DFT results

r²SCAN predicts that an O atom (bonded to 1 In, 1 Ga and 1 Zn; 2.91 Å from the defect) at interstitial H (charge -1; as H on metal; nearest metals Zn at 1.6 Å, Zn at 1.7 Å, Zn at 2.9 Å, Zn at 3.1 Å and In at 3.3 Å) in low-density a-InGaZnO4 (ρ = 5.53 g/cm³) (remark: such values missed their lab check; a learned potential made the glass; usually not the lowest form at this charge) has a C_Q(¹⁷O) of 4.16 MHz and an electric field gradient asymmetry parameter of 0.26.